Simulation summary

At the r2SCAN level, a Zn atom (bonded to 4 O; 3.52 Å from the defect) at interstitial H (charge -1; as a hydroxyl; nearest metals Zn at 2.0 Å, Zn at 2.3 Å, Zn at 2.5 Å, Zn at 2.5 Å and Zn at 2.8 Å) in amorphous indium zinc oxide with an atomic In:Zn ratio of 1:5 (remark: not checked against measurements; a learned potential made the glass; it may ionize in a larger cell; metals trap two of the electrons, and in HSE06 such forms are almost never as stable as charge +1; without the cell's charged background, about 0.2 eV higher per unit of positive charge; with the core hole its sign may differ) shows a ΔEB(Zn 1s, initial state) with respect to the pristine-film Zn average of -0.15 eV and a ΔEB(Zn 1s, initial state) with respect to the same site in the defect-free cell of -0.24 eV.
According to ωB97M-V//r²SCAN+rVV10, RuCp2 adsorbed on α-cristobalite SiO2(101) with 4.9 OCH3 per nm² (associative (non-dissociative) adsorption at 0.61 nm⁻²) (remark: not checked against measurements; distant slab atoms move, so it may depend on the cell's size) has an E_ads (negative for stable adsorption) of -0.63 eV.